First-principles data

Within r²SCAN+rVV10, an M-phase (P21/c) ZrO2 (-111) film with 6 layers of metal ions and vacuum on both sides (bare slab, 2 Y_Zr + 1 V_O per 44 Å² cell, Y in the 2nd cation layer) (remark: this method missed its lab check; includes a move of the O vacancy to the surface) is found to have an Y seg. energy vs. mid-slab position (favourable when negative) of -0.547 eV per Y.